Within RPBE ΔSCF on r2SCAN+rVV10 geometries, a P atom (bonded to 3 H, and to Mo of the surface) of intact adsorbed PH3 on clean Mo(110) (coverage 0.89 per nm²) (remark: its lab check passed, but had no case like this; at best metastable, as a reacted form is lower) is found to have an EB(P 2p3/2) (EF = 0, calibrated to one experimental line) of 129.58 eV.